Simulation summary

Q: What does LDA (VWN) give for Zr$_3$AlC$_2$ (#194) (constrained to the Ta$_3$AlC$_2$ lattice)?
A: The D(E) averaged from about 0.4 eV below to about 0.4 eV above E$_F$ is 0.417 states/eV per atom.

Q: What does LDA give for ordered Cd$_{0.5}$Zn$_{0.5}$O (#99) (constrained to the CdSnO$_2$ lattice) (remark: doubtful)?
A: The D(E) averaged from about 0.4 eV below to about 0.4 eV above E$_F$ is 0.128 states/eV per atom.

Q: What does PBEsol give for TaVN$_2$ (#187) (33% unlike-species pairs, P$\bar{6}$m2 ordering)?
A: The D(E) averaged from about 0.4 eV below to about 0.4 eV above E$_F$ is 0.554 states/eV per atom and the E − E(P3m1 ordering) is 15.05 meV/atom.

Q: What does PBE+rVV10L give for TaMo$_3$S$_5$Se$_3$ (#6) (under uniaxial strain of -0.75% in the [001] direction)?
A: The D(E) averaged from about 0.4 eV below to about 0.4 eV above E$_F$ is 0.232 states/eV per atom.

Task: estimate the r²SCAN+rVV10 result for Zn$_2$Cd$_3$Sn$_3$O$_8$ (#99).
Answer: D(E) averaged from about 0.4 eV below to about 0.4 eV above E$_F$ 0.156 states/eV per atom

Q: What does PBE give for Hf3NbO8 (Pmm2) (-0.75% uniaxial strain along [001]) (remark: doubtful)?
A: The D(E) averaged from about 0.4 eV below to about 0.4 eV above E$_F$ is 0.305 states/eV per atom.

Q: What does r2SCAN give for Ti$_5$Ga$_4$ (#193) (under uniaxial strain of +1% in the [0001] direction)?
A: The D(E) averaged from about 0.4 eV below to about 0.4 eV above E$_F$ is 0.996 states/eV per atom, the strain energy is 0.748 meV/atom and the longitudinal stress in uniaxial tension (+) or compression (−) is 1.878 GPa.

Q: What does PBE give for TaMo$_3$Se$_8$ (#44) (+1% equibiaxial strain in (010), other strain components zero) (remark: doubtful)?
A: The D(E) averaged from about 0.4 eV below to about 0.4 eV above E$_F$ is 0.262 states/eV per atom.

Task: estimate the r²SCAN+rVV10 result for In$_2$Al$_4$N$_5$Sb (#156) ((0001) in-plane biaxial strain of +1%).
Answer: D(E) averaged from about 0.4 eV below to about 0.4 eV above E$_F$ 0.107 states/eV per atom

Q: What does PBE give for TaW$_2$Mo$_3$N$_6$ (#156) ((11$\bar{2}$0) in-plane biaxial strain of -0.75%)?
A: The D(E) averaged from about 0.4 eV below to about 0.4 eV above E$_F$ is 0.700 states/eV per atom, the strain energy is 1.641 meV/atom and the ⟨σ$_∥$⟩ (tension positive) is -2.872 GPa.

Q: What does PBEsol give for Fe$_7$Co$_5$Ni$_2$ (#10) (under uniaxial strain of +1% in the [001] direction)?
A: The D(E) averaged from about 0.4 eV below to about 0.4 eV above E$_F$ is 0.889 states/eV per atom, the spin polarisation near the Fermi level is -63.66 %, the highest spin moment of any atom is 2.684 μ_B, the strain energy is 0.245 meV/atom and the longitudinal stress in uniaxial tension (+) or compression (−) is 0.815 GPa.

Q: What does AM05 give for TiWAl2Co2 (C2221)?
A: The D(E) averaged from about 0.4 eV below to about 0.4 eV above E$_F$ is 1.094 states/eV per atom and the highest spin moment of any atom is 0.001 μ_B.